Calculated properties

| formula | symmetry | theory | remark | specific surface energy [J/m²] |
|---|---|---|---|---|
| Fe2P-type MnFeP(10-10) slab | - | r²SCAN | - | 1.8 |
| monoclinic PbGe12Si11O48(100) slab | #5 | r²SCAN | - | 1.2 |
| tetragonal CuAlSi2P4(121) slab | #82 | r2SCAN+rVV10 | - | 1.3 |
| hexagonal Y4InN3(10-13) slab | #194 | r²SCAN | perhaps lowered by a distortion | 1.5 |
| tetragonal CdBe4Te5(310) slab | #82 | r2SCAN+rVV10 | - | 0.6 |
| triclinic MoSn15Ge16Si31Br(010) slab | #1 | r²SCAN | may be polar | 0.9 |
| orthorhombic Be2PN3(010) slab | #36 | r²SCAN | - | 1.9 |
| orthorhombic CoPd(061) slab | #63 | RPBE | - | 1.5 |